DFT results

CoNiGeSi, (001) film, about 9 Å thick (on the ordered crystal's own axes) by DFT (PBE) -> WF 4.46 eV
scheelite LuVO<sub>4</sub> by PBE+U -> computed bandgap energy 2.70 eV [measured: LuVO4 (I41/amd): band gap 3.8 eV (single crystal)]